(111)-oriented polar orthorhombic ZrO<sub>2</sub> (space group Pca2_1) between short-circuited (0001)-oriented ruthenium electrodes, 6 cation planes thick, hcp Ru strained to fit the film, abrupt single-domain model, polarization counted from cubic fluorite, with 1 O added for each outermost cation at its top interface, polarized toward the top interface by r2SCAN+rVV10 (remark: not checked against measurements) → shift of the top interface's electron barrier from the stoichiometric interface's 0.30 eV